DFT results

We ran r²SCAN on a nearest-neighbor Be_{i}–Mg_{Ga} pair in gallium nitride (GaN) and found that its pair binding energy (isolated defects minus complex) for Mg_{Ga}^{-} + Be_{i}^{2+} → (Mg_{Ga}-Be_{i})^{+} is 1.24 eV.
We ran r²SCAN on the Heusler LuNi2Sn (110) surface (terminated by LuNi2Sn over LuNi2Sn) and found that its workfunction is 3.64 eV.